Simulation summary

Calculations on Ra2Mg (space group I4/mmm) with PBEsol with the coupling to phonons, with spin-orbit coupling yield a Sommerfeld coefficient γ, with spin-orbit coupling of 9.71 mJ/(mol K²).